DFT results

CoPdGe2Si2 (R3m, #160), (11-20) face, 4.0 Å film; HSEsol; calculated band gap: 0.00 eV
ordered Ga2Si0.25Ge0.75O (C2, #5); HSE; calculated band gap: 0.00 eV
NiSe (R-3m, #166), ultrathin sheet, 3 layers; rVV10; calculated band gap: 0.00 eV
InAlGaN3 (Pmn2_1, #31); GGA-PBEsol; calculated band gap: 1.05 eV